Computed values

Calculations on ethanol adsorbed on (0001) surface of wurtzite CoO bearing 5.7 bridging OH groups per square nanometre, representing cobalt native oxide (1.40 nm² cell) with r2SCAN+rVV10 (remark: includes a rearrangement of the surface) yield a closest O···Co contact, O of the molecule to Co of the surface of 1.99 Å, a closest H···O contact, H of the molecule to O of the surface of 1.47 Å, a maximum adsorption-induced O–H bond stretching in the molecule of 8 % and a net Bader charge of the adsorbed molecule of 0.01 e.